Simulation summary

DFT-HSE06 run on Na3SeF in Pm-3m finished: theoretical direct band gap = 3.53 eV
DFT-PBE run on TlAgTe₂ in R3̄m finished: total magnetic moment per atom = 0.0 μ_B/atom
DFT-r2SCAN run on Ca₂Ti₃O₈ in Cmm2 finished: formation energy per atom = -3.4 eV/atom
DFT-PBEsol run on BaMo₂P₂ in I4/mmm finished: formation energy per atom = -0.7 eV/atom